DFT results

Calculations on orthorhombic Pb2CSn (Ama2) with DFT-PBEsol yield a ΔH_f of 0.8 eV/atom.
Calculations on monoclinic Sn2ZrS4Se2 (C2/m) with rev-vdW-DF2 yield a ΔH_f of -0.8 eV/atom.
With SevenNet-0 (machine-learned potential), we obtain for beta-YSF a ΔH_f of -3.0 eV/atom.
Calculations on monoclinic FeZrScGe2 (C2/m) with DFT-HSE06 yield a ΔH_f of -0.5 eV/atom.
With r²SCAN+rVV10, we obtain for tetragonal Al6MoNb (P4/mmm) a ΔH_f of -0.4 eV/atom.
With DFT-PBEsol, we obtain for orthorhombic Bi3Ca8PO2 (Amm2) a ΔH_f of -1.6 eV/atom.
With DFT-PBEsol, we obtain for triclinic Hg4Mg2Se5S (P1) a ΔH_f of -0.5 eV/atom.
Calculations on H4CrNBr3 (P63) with DFT-r2SCAN yield a ΔH_f of -0.8 eV/atom.
With DFT (LDA), we obtain for rhombohedral AuNCO (R-3) (remark: doubtful: it includes the strain energy of another functional's geometry) a ΔH_f of 0.4 eV/atom.
Calculations on orthorhombic ordered ZnGeP0.5As1.5 (Amm2) with DFT-r2SCAN yield a ΔH_f of -0.2 eV/atom.
With DFT-r2SCAN, we obtain for tetragonal RuZr2Ge2 (P4/mbm) a ΔH_f of -0.8 eV/atom.
Calculations on tetragonal HgPb4S3Se2 (I4mm) with DFT-PBEsol yield a ΔH_f of -0.4 eV/atom.
Calculations on triclinic SnZnAg2S2Te2 (P1) with MACE-MPA-0 (machine-learned potential) yield a ΔH_f of -0.2 eV/atom.
With TM, we obtain for GeCl2F2 (Fdd2) (remark: doubtful: it includes the strain energy of another functional's geometry) a ΔH_f of -1.7 eV/atom.
Calculations on monoclinic AgPd2La8 (C2/m) with PET-MAD-S 1.6 (machine-learned potential) yield a ΔH_f of -0.3 eV/atom.
Calculations on triclinic C18H12AuS12 (P-1) with N12 (remark: doubtful: it includes the strain energy of another functional's geometry) yield a ΔH_f of 0.1 eV/atom.
With rVV10, we obtain for triclinic C20H13Br2P (P-1) a ΔH_f of -0.1 eV/atom.
With OFR2, we obtain for monoclinic Sr2Mg2SiGa (P2_1/m) (remark: doubtful: it includes the strain energy of another functional's geometry) a ΔH_f of -0.4 eV/atom.
With r²SCAN-L, we obtain for cubic Ir2Nb (Fd-3m) a ΔH_f of -0.2 eV/atom.
With DFT (LDA), we obtain for orthorhombic PtCs2Sb2 (Cmcm) (remark: doubtful: it includes the strain energy of another functional's geometry) a ΔH_f of -0.5 eV/atom.
Calculations on Pd2S (P63/mmc) with DFT (LDA) (remark: doubtful: it includes the strain energy of another functional's geometry) yield a ΔH_f of -0.3 eV/atom.
With DFT-PBEsol, we obtain for tetragonal ZnPb3S4 (P4/mmm) a ΔH_f of -0.5 eV/atom.
With rVV10, we obtain for rhombohedral Mg2N (R-3m) a ΔH_f of -0.6 eV/atom.
Calculations on Zr4HfC4 (I4/m) with PET-OMAD-S (machine-learned potential) yield a ΔH_f of -0.9 eV/atom.
With SevenNet-l3i5 (machine-learned potential), we obtain for Sn2CrTe6 (C2/m) (remark: doubtful: it includes the strain energy of another functional's geometry) a ΔH_f of -0.1 eV/atom.
With DFT-HSE06, we obtain for orthorhombic PtYCd2 (Cmcm) (remark: doubtful: it includes the strain energy of another functional's geometry) a ΔH_f of -0.8 eV/atom.
With PET-OMat-S (machine-learned potential), we obtain for Pb5Se4Te (P3m1) a ΔH_f of -0.5 eV/atom.
Calculations on Zr6RuSi2 (P-62m) with DFT-HSE06 yield a ΔH_f of -0.6 eV/atom.
With DFT-PBEsol, we obtain for cubic PdK2H6 (Fm-3m) a ΔH_f of -0.3 eV/atom.
With DFT (LDA), we obtain for monoclinic InHg2CuSe4 (Cm) (remark: doubtful: it includes the strain energy of another functional's geometry) a ΔH_f of -0.2 eV/atom.
Calculations on trigonal Ga2MnV3C2 (P-3m1) (P-3m1 ordered phase, 0% dissimilar pairs) with optPBE-vdW (remark: doubtful: it includes the strain energy of another functional's geometry) yield a ΔH_f of -0.5 eV/atom.
Calculations on rhombohedral GaCdSbTe (R3m) with MS-PBEl yield a ΔH_f of -0.3 eV/atom.